First-principles data

- TlHS (P2_1/m): HSE06 total magnetic moment per atom 0.00 μB per atom
- Li2PdPt (P-6m2): r²SCAN+rVV10 total magnetic moment per atom 0.00 μB per atom
- CsRh2BiAs (P4/nmm): r2SCAN total magnetic moment per atom 0.00 μB per atom
- La3Cu4P4O2 (I4/mmm): r2SCAN total magnetic moment per atom 0.00 μB per atom